First-principles data

r²SCAN gives Si at the Σ5 (310)[001] symmetric tilt grain boundary in bcc W (most stable site, one solute atom per 0.79 nm²) a shortest Si-W distance from the solute of 2.37 Å, a Bader charge of the Si solute of -0.67 e and a Voronoi volume of the Si solute of 12.4 Å³.